Calculated properties

Within GGA-PBEsol, a (010)-oriented surface of disilicon dinitride oxide (Si2N2O) (Cmc21) (5.5 Å film) (remark: doubtful: it includes the strain energy of another functional's geometry) is found to have an E_surf of 2.18 J m-2.
Si3C (R3m) was studied in LDA, where its DOS within ~0.2 eV of EF equals 0.230 states/eV per atom and its average Fermi velocity equals 8.204 10⁵ m/s.